Computed values

Q: What does DFT-r2SCAN give for a (0001) film of MgGa2 (about 10 Å thick, with Al for the outermost Ga) (remark: doubtful)?
A: The density of states within about 0.2 eV of the Fermi energy is 0.419 states/eV per atom.

Q: What does DFT (LDA) give for orthorhombic RhSn₄ [No. 68]?
A: The density of states within about 0.2 eV of the Fermi energy is 0.359 states/eV per atom.

Task: estimate the HISS result for orthorhombic MgAu₆Zn₅(001) surface [No. 71] (slab thickness = 6.6 Å).
Answer: density of states within about 0.2 eV of the Fermi energy 0.331 states/eV per atom

Q: What does DFT-HSE06 give for tetragonal CaMgY₂ [No. 123]?
A: The density of states within about 0.2 eV of the Fermi energy is 0.674 states/eV per atom and the mean magnitude of the group velocity on the Fermi surface is 2.394 10⁵ m/s.